hexagonal Na<sub>3</sub>Sr<sub>3</sub>GaAs<sub>4</sub> in P6<sub>3</sub>mc; HSE; calculated band gap: 1.1 eV
KSrCuF6 in P312; HSE; calculated band gap: 4.3 eV
monoclinic Bi(HSeO<sub>3</sub>)(SeO<sub>3</sub>) in Cc; HSE; calculated band gap: 4.9 eV
triclinic C<sub>11</sub>H<sub>12</sub>CuMoN<sub>2</sub>O<sub>9</sub>P<sub>2</sub> in P-1; HSE; calculated band gap: 3.7 eV